Simulation summary

With ωB97M-V/SMD//B3LYP-D4, we obtain for the aqueous cleavage of the Si-O bond of Si(NHSiH3)(OSiH3)(OH)-OSiH3 (a cluster model of silicon oxynitride) by HF (3 further explicit waters, etchant at 1 mol/L, an alternative to the lowest path found, associative path) (remark: this method missed its lab check; a structure keeps a stray imaginary mode) a maximum Gibbs energy rise from the reactants or any minimum to a later transition state at 25 °C of 56.0 kJ mol⁻¹.